Computed values

| formula | symmetry | system | functional | remark | result |
|---|---|---|---|---|---|
| V-Cr-Fe compound V2CrFe | Fm-3m, no. 225 | +4.5% shear, axes [110] and [001] | AM05 | - | calculated energy gap 0.00 eV |
| Pd-In compound Pd7In | I4/mmm, no. 139 | - | MACE-MPA-0 (machine-learned potential) | without LO-TO splitting | top zone-centre optical mode 192 1/cm |
| Fe-Ni compound Fe4Ni5 | I4/m, no. 87 | at a pressure of 15 GPa | DFT-PBEsol | - | a-axis lattice constant 8.446 Å; cell length c 2.570 Å; density 9.363 g cm⁻³; mean nearest-neighbour distance 2.372 Å; minimum first-shell distance around Ni 2.367 Å; longest Ni bond length in the first coordination shell 2.811 Å |
| Mn-Pt-Al compound MnPt2Al | Cmmm, no. 65 | - | DFT-HSE06 | not the ground state | lowest q = 0 optical phonon frequency ν_opt (minus sign if imaginary) 27.67 1/cm |
| La4Co3Zn | Pmm2 | - | PET-OMat-S (machine-learned potential) | doubtful: it relaxed to a cell whose proportions differ from the given one's by over 8% | ΔH_f -0.12 eV/atom |
| BaCaLi2Bi4 | Imma | - | DFT-PBEsol | - | average volume per atom 28.7 Å3/atom |
| AgF | - | sheet | DFT-HSE06 | - | calculated smallest direct gap 3.165 eV |
| nitrogen (N) | P6_3/mmc, no. 194 | - | DFT (LDA) | - | electron effective mass m* 1.49 m₀ |